Within r²SCAN+rVV10, the Ir(110)/InGaP2(112) [zincblende (110)] interface, coincidence cell 3 is found to have a closest atomic contact across the interface of 2.27 Å and an interface dipole of 0.0690 eV.
P6/mmm TiB2(0001) on P212121 GeF2(101) was studied in r²SCAN+rVV10, where its closest atomic contact across the interface equals 2.03 Å and its interface dipole equals -0.279 eV.